With DFT-r2SCAN, we obtain for an O atom (bonded to 2 In and 1 Ga; to 3 In and 1 Ga without the defect; 3.47 Å from the defect) at interstitial H (charge -1; as a hydroxyl; nearest metals Ga at 2.4 Å, Ga at 2.6 Å, Zn at 2.9 Å, In at 2.9 Å and Zn at 3.0 Å) in amorphous InGaZnO$_{4}$ (a-InGaZnO$_{4}$) (remark: not checked against measurements; a learned potential made the glass; it may ionize in a larger cell; metals trap two of the electrons, and in HSE06 such forms are almost never as stable as charge +1; includes a lasting rearrangement of the glass; without the cell's charged background, about 0.2 eV higher per unit of positive charge; with the core hole its sign may differ) an initial-state O 1s binding-energy shift (relative to its element's mean in the defect-free film) of -0.01 eV and an initial-state O 1s binding-energy shift (relative to the same atom without the defect) of -0.70 eV.